crystal	symmetry	theory	result
RuPt$_7$	Fm$\bar{3}$m, No. 225	r²SCAN	Ru spin moment magnitude (with SOC) 1.68 Bohr magnetons
quasi-skutterudite Sr$_3$Rh$_4$Sn$_{13}$	Pm$\bar{3}$n, No. 223	r²SCAN	free-carrier plasma frequency 2.38 eV; square root of the mean-square Fermi velocity 3.26 ×10⁵ m/s; ρλ 31.5 ×10⁻¹⁶ Ω m²